DFT-PBEsol predicts that GeSi3O8 [C2] (-0.8% uniaxial strain along [010]) has a calculated minimum vertical band gap of 4.603 eV. DFT-PBEsol gives scandium orthotantalate [P21] a volume of 11 Å3/atom. DFT-PBEsol predicts that Zr2GeO6 [Immm] (in the Zr2NbO6 lattice) has a mean NN distance of 2.136 Å and a mean bond length between the Ge site and its 8 nearest neighbours of 2.126 Å. PET-OMat-S+D3(BJ) (machine-learned potential) gives Sc2In2GaN5 [R3m] (biaxially strained by +0.75% in the (0001) plane) a strain energy of 1.721 meV/atom and a mean biaxial stress (tension positive) of 3.134 GPa. Stillinger-Weber (force field) predicts that Zn3S2Se [P3m1] (ordered P3m1 structure with 17% unlike-atom pairs) has a volume of 21 Å3/atom. DFT-PBEsol predicts that Ag3Cu2Cl5 [C2/m] has a calculated energy band gap of 0.6 eV. DFT-r2SCAN predicts that MoZrV2Si4 [Pmm2] has a volume of 15 Å3/atom. r2SCAN+rVV10 predicts that Sc2InGaN4 [Cmmm] has a G_VRH of 135.2 GPa, a Hill-averaged Young's modulus of 332.3 GPa, a Poisson's ratio (Voigt–Reuss–Hill average) of 0.229, a longitudinal sound velocity vl (polycrystalline) of 7.949 km s⁻¹ and an aggregate shear-wave velocity VS of 4.711 km s⁻¹. MS2 predicts that simple cubic elemental antimony (remark: doubtful) has a mean density of states in a window of roughly ±0.2 eV centred on EF of 0.515 states/eV per atom. DFT-PBEsol gives YInN2 [C2/m] a volume of 14 Å3/atom. DFT (LDA) gives CoNi2Cu [C2/m] (+2% (001) biaxial strain, out-of-plane dimension fixed) a calculated energy band gap of 0.0 eV. PBE+D3(BJ) gives BiAsN2F2 [C2/c] (+3% shear strain between [001] and [010]) (remark: doubtful: the k-points may have missed a band edge, or a crossing of bands) a me* of 0.80 m₀.